Simulation summary

We ran r²SCAN on the (101) surface of Cs2TeCl4I2 in I4/mmm (12.5 Å film) and found that its CBM depth below vacuum is 3.75 eV.
We ran r²SCAN on the (100) surface of Sc2PdCu2 in I4/mmm (9.9 Å film) and found that its density of states N(E) averaged over approximately EF ± 0.2 eV is 0.494 states/eV per atom.
We ran SOGGA11-X on As substituting for S (site 1 of 4) in CdHgSSe in Cm (1 in 8) (remark: doubtful) and found that its total magnetic moment per cell is 0.000 μB and its largest on-site spin moment is 0.000 μB.
We ran vdW-DF-cx on L10 VRh and found that its density of states N(E) averaged over approximately EF ± 0.4 eV is 1.112 states/eV per atom.
We ran r²SCAN+D3(BJ)+SOC on the (100) surface of AgAl in P4/nmm (5.7 Å film) and found that its density of states N(E) averaged over approximately EF ± 0.2 eV is 0.363 states/eV per atom.
When the (11-20) surface of Cd4Se3Te in R3m (6.6 Å film) is calculated with HISS, the CBM depth below vacuum is 3.74 eV.
We ran GGA-PBEsol on BeCd3Zn2Te6 in P1 and found that its lattice parameter along the a axis is 4.343 angstrom, its b-axis lattice constant is 7.194 angstrom and its c lattice constant is 11.63 angstrom.
When In8P7As in Pmmm is calculated with GGA-PBEsol, the density of states N(E) averaged over approximately EF ± 0.4 eV is 0.476 states/eV per atom.
When Pt substituting for Mn in Ca2MnSbO6 in P21/m (1 in 4) is calculated with r²SCAN (remark: not the ground state), the lattice parameter along the a axis is 5.464 angstrom, the b-axis lattice constant is 7.700 angstrom, the c lattice constant is 5.628 angstrom, the average nearest-neighbor distance at the 4-coordinate dopant site is 2.054 angstrom and the relative change in volume per atom is 0.818 %.
We ran LDA on Mg2B in C2/m (remark: doubtful: it includes the strain energy of another functional's geometry) and found that its formation energy from the elements is -0.06 eV per atom.
When S_{C} (next to 6 Zr) in Al4Zr2C5 in C2/m (sublattice concentration 1/15) is calculated with r²SCAN+SOC, the density of states N(E) averaged over approximately EF ± 0.4 eV is 0.135 states/eV per atom.
We ran GGA-PBEsol on SmTlTe2 in R-3m and found that its mean atomic volume is 34.0 Å³/atom.
When SrAg2BiF8 in P-1 is calculated with OFR2 (remark: doubtful: the average over energy may be far from the value at the Fermi level itself, and can even change the other way), the density of states N(E) averaged over approximately EF ± 0.4 eV is 0.506 states/eV per atom.
We ran EAM (force field) on Ta2Mo3 in P4/mmm and found that its GH is 94.27 GPa, its Young's modulus (Voigt–Reuss–Hill average) is 248.4 GPa, its elastic stiffness coefficient c11 is 337.5 GPa, its elastic stiffness coefficient c12 is 170.3 GPa, its elastic stiffness coefficient c13 is 171.1 GPa and its elastic stiffness coefficient c33 is 340.6 GPa.
When a (10-10) slab of Ti3In3Al2 in P-62m (thickness t = 6.4 Å) is calculated with GGA-PBEsol, the vacuum work function is 3.86 eV.
We ran MACE-MPA-0 (machine-learned potential) on V_{Ta}^{×} (site 3 of 3) in Ta5Mo3 in P4/mmm (supercell size: 32 atoms, chemical potential limit: Mo-rich) and found that its formation energy is 3.39 eV.
We ran PET-OMat-S (machine-learned potential) on Ga_{Si} in Co3Si in P6_3/mmc (sublattice concentration 1/6) and found that its ΔE_sub is 0.90 eV.
We ran OFR2 on C_{N} (next to 4 Sc and 2 Y) in YSc6InN8 in C2/m (sublattice concentration 1/16) (remark: doubtful: the moment doesn't fit the electron count, so bands are partly filled on this k-mesh) and found that its total magnetic moment per cell is 0.722 μB and its largest on-site spin moment is 0.259 μB.
We ran HSE on V_{F}^{×} (next to 1 In and 1 Ni) in Ag2InNiF8 in P2/m (periodic cell with 24 atoms) and found that its total magnetic moment per cell is 3.768 μB and its largest on-site spin moment is 1.775 μB.
When Mg4SnSiO8 in C2/m is calculated with DD-RSH-CAM, the calculated maximum gap around the Fermi energy is 7.111 eV and the calculated energy separation between the highest filled and lowest empty states is 7.111 eV.
We ran HSE on a (100) slab of Zr2Ni2In in Cmmm (thickness t = 7.8 Å) (remark: doubtful: it includes the strain energy of another functional's geometry) and found that its surface energy σ is 1.90 J m-2.
When a (100) slab of Sc2Co2Si in Immm (thickness t = 5.6 Å) is calculated with GGA-PBEsol, the surface energy σ is 2.00 J m-2.
When a sheet of 2H-MoSSe in P63mc (2 layers) is calculated with rev-vdW-DF2, the directionally averaged hole effective mass (harmonic mean) is 1.366 mₑ.
We ran GGA-PBEsol on LaYSc2O8 in Cm and found that its mean atomic volume is 12.2 Å³/atom.